Computed values

Q: What does r2SCAN meta-GGA give for Ni3Ag2PtCu9 (Cm, No. 8)?
A: The density of states N(E) averaged over approximately E_F ± 0.4 eV is 0.552 states/eV per atom, the spin polarization around the Fermi energy is -38.99 % and the largest local magnetic moment (spin contribution) is 0.543 μ_B.

Q: What does HSE06 hybrid DFT give for Sn6Ge7Pb3 (Pm, No. 6)?
A: The density of states N(E) averaged over approximately E_F ± 0.4 eV is 0.117 states/eV per atom.

Task: estimate the WC result for Sc2In3YSb6 (P3m1, No. 156).
Answer: density of states N(E) averaged over approximately E_F ± 0.4 eV 0.493 states/eV per atom

As measured, CoPt3 (L1_2 ordered, Pm-3m) has an ordered moment of 1.64 μB (for Co, bulk, chemically ordered, polarized neutron scattering).
Task: estimate the AM05 result for CoPt3 (C2/m, No. 12) (spins parallel).
Answer: density of states N(E) averaged over approximately E_F ± 0.4 eV 1.195 states/eV per atom, spin polarization around the Fermi energy -26.60 % and largest local magnetic moment (spin contribution) 1.945 μ_B